DFT results

compound & symmetry & theory & volume [Å³ per atom] \\
\hline
Mn$_{3}$Ge & Pm-3n & MACE-MPA-0 (machine-learned potential) & 12 \\
CdInPS & R3m & DFT (PBEsol) & 25 \\